At the r2SCAN+rVV10 level, orthorhombic SnAu<sub>2</sub>BaS<sub>4</sub> (space group C222<sub>1</sub>, orthorhombic) shows an electron effective mass m* of 0.40 mₑ.
According to r2SCAN+U, tetragonal SmCeO<sub>2</sub>Cl<sub>2</sub> (space group P4mm, tetragonal) has an electron effective mass m* of 1.90 mₑ.